Q: What does CCSD(T)//ωB97X-D3(BJ) give for the gas-phase ion-pair formation e⁻ + CH2I2 → CHI2⁺ + H⁻ + e⁻ (remark: not checked against measurements)?
A: The 0 K thermochemical threshold energy is 11.09 eV.

Q: What does r²SCAN+rVV10 give for one Ar atom in HfO₂ (amorphous) (transition state with closest guest–host pair Ar···O at 2.46 Å, in one cell's bottleneck, bounded by a ring of 5 Hf plus 5 O and centred 1.43 Å from the nearest atom of the glass without the guest) (remark: a learned potential made the glass; bonds of the glass change)?
A: The guest harm. vib. freq. (highest, glass fixed) is 350 cm-1 and the harmonic vibrational frequency of the guest's 2nd highest mode with the glass atoms frozen is 220 cm-1.

Task: estimate the optB88-vdW//rev-vdW-DF2 result for SiH4 adsorbed on Si-terminated tetragonal WSi2(112) (remark: the same calculation in rev-vdW-DF2 missed its lab check).
Answer: energy of adsorption (negative = exothermic) -0.28 eV

Q: What does HSE06 (partly with r²SCAN force constants) + T-matrix and Boltzmann transport give for Ti on Zn's site in ZnInGaO4 (R3m) (ordered model, charge +2, no free-carrier scattering, 1e20 defects/cm³) (remark: the same calculation in r2SCAN missed its lab check on dopants that give free carriers; the defect's scattering is probably a little low; the real, disordered material conducts heat much less well)?
A: The avg. phonon-defect scattering rate (ΔIFC only, f = 0.5 THz) is 0.021 ns⁻¹, the avg. phonon-defect scattering rate (ΔIFC only, f = 1 THz) is 0.35 ns⁻¹, the avg. phonon-defect scattering rate (ΔIFC only, f = 1.5 THz) is 2.3 ns⁻¹, the avg. phonon-defect scattering rate (ΔIFC only, f = 2 THz) is 18 ns⁻¹, the avg. phonon-defect scattering rate (ΔIFC only, f = 3 THz) is 57 ns⁻¹ and the avg. phonon-defect scattering rate (ΔIFC only, f = 4 THz) is 47 ns⁻¹.

Q: What does r²SCAN+rVV10 give for the etch step (*Si)SiCl3 + Cl2(g) → *SiCl + SiCl4(g) (Cl2 breaking the last Si-Si back bond; once the site has reacted with 2 Cl2) on (2×1)-reconstructed Si(100) carrying one Cl on every dimer atom (simulation cell with a 1.18 nm² cross-section parallel to the surface) (remark: includes the strain of a crowded layer)?
A: The difference in zero-point vibrational energy between the separated products and the separated reactants is 0.05 eV.

Task: estimate the CCSD(T)//ωB97X-D3(BJ) result for I atom loss from gaseous NI₂ to form NI (remark: not checked against measurements).
Answer: bond strength (BDE, 0 K) 1.25 eV

Q: What does scalar-relativistic CCSD(T) give for the Na + Tc system (two neutral atoms in free space) (head-on approach along the lowest potential curve found, at the stated c.m. energy) (remark: not checked against measurements)?
A: The closest-approach distance at 10 eV is 1.528 angstrom, the closest-approach distance at 30 eV is 1.253 angstrom, the closest-approach distance at 100 eV is 0.956 angstrom, the closest-approach distance at 1000 eV is 0.4908 angstrom and the closest-approach distance at 3000 eV is 0.322 angstrom.

Task: estimate the DFT-HSE06 result for a Si dangling bond (backed by two Si and one O) with B in place of the Si near the interface of HfO2 on Si(001) (0.5 Å beneath the top (001) surface of Si in contact with HfO₂, interface 1) (remark: one site in one model; shallow levels aren't counted).
Answer: single stable charge state over the full range of EF in the Si gap 0.00 e

Q: What does harmonic transition-state theory on r²SCAN+rVV10//rev-vdW-DF2 give for the reaction CH3N(CH2)CH2C(CH2)O* → CH2C(CH2)O* + CH3NCH2* on Cu(111) (remark: the same calculation in rev-vdW-DF2 missed its lab check on barriers)?
A: The log₁₀ of the forward rate constant kf (s⁻¹) at 200 °C is 1.5, the log₁₀ of the forward rate constant kf (s⁻¹) at 300 °C is 3.7, the log₁₀ of the forward rate constant kf (s⁻¹) at 400 °C is 5.3 and the base-10 logarithm of the per-site reverse rate constant in s⁻¹ at 300 °C and unit coverages is 1.4.

Task: estimate the r²SCAN+rVV10 result for ZrCl₄ on hydroxylated α-cristobalite SiO₂(101) with 4.9 Q3 silanols per nm² (associative (non-dissociative) adsorption at 0.61 nm⁻²).
Answer: shortest Zr-O bond length between adsorbate and surface 2.33 angstrom, closest H···Cl hydrogen-bonding contact, surface O-H as donor 2.18 angstrom and largest-magnitude change in Zr-Cl bond length on adsorption (signed) 0.128 angstrom

Task: estimate the r²SCAN-D4//ωB97X-D3(BJ) result for the gas-phase dissociation Ir(NMe2) → Ir + NMe2 (remark: not checked against measurements).
Answer: bond strength (BDE, 0 K) 2.93 eV

Q: What does CCSD(T)//ωB97X-D3(BJ) give for the loss of Br⁻ from SiBr₂I on gas-phase electron attachment to leave neutral SiBrI (remark: not checked against measurements)?
A: The 0 K thermochemical threshold energy is -1.10 eV.

Task: estimate the r²SCAN+rVV10//rev-vdW-DF2 result for the CCH₂CH₂CCCHCHC/Ir(111) adsorption system (remark: the same calculation in rev-vdW-DF2 missed its lab check).
Answer: E_f (vs. CH₄(g), H₂(g)) 7.51 eV

Task: estimate the HSE06 (relaxed in HSE06) + transition-state theory with r²SCAN prefactors result for a-In-Ga-Zn-O (In:Ga:Zn = 5:1:3) containing an H_i defect (independent structural model 1 with 168 atoms) (remark: a learned potential made the glass; the activation energy is too high, to judge by measurements).
Answer: Ea(D) of the defect (q = +1, 100–400 °C) 1.15 eV and lg(D0 / cm² s⁻¹), charge state +1, Arrhenius fit over 100–400 °C -1.5

Q: What does RPBE on r²SCAN+rVV10 geometries give for Mo adatom on freestanding 1H-MoS₂ (monolayer, ε = 6% biaxial tension) with one S vacancy on each side, nearest to each other (remark: the same calculation in r2SCAN+rVV10 missed its lab check)?
A: The binding energy at the global-minimum site with respect to the free atom, positive if bound is 4.51 eV, the ETS (through-sheet penetration, free atom = 0) is -3.33 eV, the energy relative to an adatom on the pristine sheet at its deepest site is -3.14 eV and the energy at the through-sheet saddle point with respect to an adatom on the defect-free sheet is -1.96 eV.

Q: What does r²SCAN+rVV10 give for lanthanum- and cerium-doped Pca2_1 HfO₂ with the two dopants on 6.25% and 3.12% of the cation sites respectively and 1.56% of the O sites vacant for charge compensation (at zero stress, single quasirandom Hf₂₉La₂CeO₆₃ supercell without domain walls, tensor axes: 1 long axis, 3 along P (P = 0 in fluorite)) (remark: not checked against measurements)?
A: The piezoelectric modulus e33 is -1.50 C/m², the piezoelectric modulus e31 is -1.37 C/m², the piezoelectric modulus e32 is -1.38 C/m², the piezoelectric modulus e15 is -0.21 C/m² and the piezoelectric modulus e24 is 0.61 C/m².

Q: What does r²SCAN+rVV10//rev-vdW-DF2 give for the reaction Al(N(CH3)2)3* + IrF6* → Al(N(CH3)2)3F* + IrF5* on Al/Ir-terminated IrAl(110) (remark: the same calculation in rev-vdW-DF2 missed its lab check; the surface itself rearranges; only an estimate, as no saddle converged; the top lies below the separated reactants or products)?
A: The reaction barrier referenced to the separately adsorbed reactants is -0.19 eV.

Task: estimate the DFT-PBEsol result for Fe-doped Pbcn HfO₂ (12.5 cat.% Fe) with compensating O vacancies on 3.12% of O sites (zero external stress, random alloy modelled by one Hf₂₈Fe₄O₆₂ SQS) (remark: not checked against measurements).
Answer: smallest pseudocubic lattice constant 4.915 angstrom, intermediate axis length of the pseudocubic unit cell 5.165 angstrom and largest pseudocubic lattice parameter 5.608 angstrom

Q: What does HSE06 on r²SCAN geometries give for an O atom (bonded to 3 In and 1 Ga; 2.98 Å from the defect) at an O vacancy (charge 0; the missing O was bonded to 1 In and 2 Ga; nearest metals Ga at 1.6 Å, Ga at 1.9 Å, In at 2.0 Å, Ga at 3.2 Å and In at 3.2 Å) in indium gallium oxide (amorphous, 3 In per 1 Ga) (remark: such values missed their lab check; a learned potential made the glass)?
A: The ¹⁷O C_Q is -2.68 MHz.

Task: estimate the DFT-r2SCAN result for an O atom (bonded to 2 In and 1 Ga at 1.91 to 2.19 Å) in indium gallium oxide (amorphous, 2 In per 1 Ga) (quenched structure 1, no defects) (remark: such values missed their lab check; a learned potential made the glass).
Answer: ¹⁷O C_Q 4.55 MHz and EFG asymmetry parameter η 0.39

Task: estimate the DFT-r2SCAN result for HfO₂:Ce (Pca2₁, Ce on 9.38% of cation sites) (zero external stress, random alloy modelled by one Hf₂₉Ce₃O₆₄ SQS).
Answer: average clamped static dielectric constant 23.6, long-axis (a) static dielectric constant, strain-clamped 20.7, constant-strain static dielectric constant, b-axis component 25.4 and εc at fixed strain (static, polar axis) 24.8

Task: estimate the transition-state theory on r²SCAN+rVV10 result for the reaction [C2H3O2]* + Ru(dmbd)(CO)3 → [C2H3O2]Ru(dmbd)(CO)2* + CO (Ru(dmbd)(CO)3 = tricarbonyl(2,3-dimethylbutadiene)ruthenium) at a full inhibitor layer of acetic acid (bound by AcOH + NH2* → C2H3O2* + NH3; 4.3 per nm²) on amorphous Si3N4 with 4.3 NH2 and 4.3 NH per nm² (1.16 nm² cell, gas at 10 Pa) (remark: not checked against measurements; from a constrained structure, not a true saddle; its edge-sharing tetrahedra may be unusually reactive; one patch of a glass that a learned potential made; the slab has a lower form; the true top may be higher; with estimated vibrations).
Answer: log10 of the first-order pre-exponential factor for reaction of the adsorbed species in s⁻¹ at 250 °C 11.0 and lg(k/s⁻¹) for the reaction starting from the adsorbed state, 250 °C -7.7

Task: estimate the r²SCAN+rVV10 on rescaled rev-vdW-DF2 geometries result for As in place of one Ir atom 0.6 Å below the Si-terminated IrSi(011) surface (axes b < a < c, As relaxes off the site) (remark: the same calculation in rev-vdW-DF2 missed its lab check on pure metals).
Answer: substitutional impurity formation energy (μ_As set by gaseous AsH₃ minus 3/2 H₂, μ_Ir by bulk solid Ir) 0.14 eV

Q: What does scalar-relativistic CCSD(T) give for the N + Ta system (two neutral atoms in free space) (head-on approach along the lowest potential curve found, at the stated c.m. energy) (remark: not checked against measurements; less sure, as one determinant describes the pair poorly)?
A: The closest-approach distance at 300 eV is 0.657 angstrom.

Task: estimate the transition-state theory on r²SCAN+rVV10 with RPBE's prefactor result for a single Ag adatom at an A step (with a square microfacet) of Co(0001) (remark: this method missed its lab check on barriers).
Answer: single-path rate of adatom descent at the step via the hopping mechanism at 25 °C 220 s⁻¹, single-path rate of adatom descent at the step via the hopping mechanism at 100 °C 19000 s⁻¹, single-path rate of adatom descent at the step via the hopping mechanism at 250 °C 3e+06 s⁻¹ and single-path rate of adatom descent at the step via the hopping mechanism at 400 °C 5.1e+07 s⁻¹

Q: What does RPBE//r²SCAN+rVV10 give for a full inhibitor layer of butanal (bound by butanal → C4H7O* + ½ H2) on bare Mo(110) (1.54 nm² cell, 5.9 molecules per nm²) (remark: r2SCAN+rVV10 missed its lab check on layers' densities and losses)?
A: The mean reaction energy per molecule is 0.13 eV and the adsorption reaction energy of the weakest-bound molecule in the layer (negative = exothermic) is 1.52 eV.

Task: estimate the DD-r²SCAN result for interstitial Ru in wurtzite GaN (P63mc) (in its lowest form at each charge) (remark: the spin is unsure; a doubtful electronic state; not checked against measurements).
Answer: lowest eigenvalue of the elastic dipole tensor in charge state 0 (positive for lattice expansion) 24.0 eV, intermediate principal elastic dipole component, charge 0 (sign convention: positive = expansive) 24.8 eV and largest eigenvalue of the defect force-dipole tensor at charge 0 (positive when the defect expands the lattice) 33.0 eV

Q: What does HSE06-D3(BJ) on r²SCAN+rVV10 geometries give for a 5-layer stack of WSe2 in AbA CaC AbA BaB AcA stacking (stacking order: bottom → top, anions: uppercase) (remark: not checked against measurements)?
A: The potential step ΔV (upper minus lower vacuum) is -45.9 mV and the 2D electric polarization along the upward surface normal is -0.406 pC/m.

Task: estimate the DFT-HSE06 result for vanadium replacing Al in AlN.
Answer: nearest-neighbour V–N distance, charge state +2 1.81 angstrom, off-center distance of the V dopant, charge state +2 0.01 angstrom, nearest-neighbour V–N distance, charge state +1 1.86 angstrom, off-center distance of the V dopant, charge state +1 0.05 angstrom, nearest-neighbour V–N distance, charge state 0 1.95 angstrom and off-center distance of the V dopant, charge state 0 0.06 angstrom

Task: estimate the PBE0-D3(BJ)/SMD//B3LYP-D4 result for the aqueous HF + SiF₃(OSi(OSiH₃)₃) reaction that gives SiF₄ + Si(OH)(OSiH₃)₃ (purely implicit solvation in pure water, undissociated molecules at 1 M) (remark: checked against only a few measurements; the continuum hydrates HF too weakly).
Answer: ΔG_rxn at 25 °C -14.3 kJ mol⁻¹

Q: What does B2GP-PLYP-D3(BJ)//ωB97X-D3(BJ) give for the gas-phase dissociative ionization e⁻ + BMe(OiPr) → B(OiPr)⁺ + CH3 + 2 e⁻ (remark: not checked against measurements)?
A: The 0 K thermochemical threshold energy is 10.79 eV.

Q: What does DFT-r2SCAN give for the tetragonal P42/nmc phase of HfO₂ with Mo substituting on 12.5% of the cation sublattice, charge-balanced by vacancies on 6.25% of the cation sites (zero external stress, random alloy modelled by one Hf₂₆Mo₄O₆₄ SQS) (remark: not checked against measurements; the tetragonal cell is distorted, and is tetragonal only on average)?
A: The calculated E_gap (counting any defect levels) is 2.40 eV.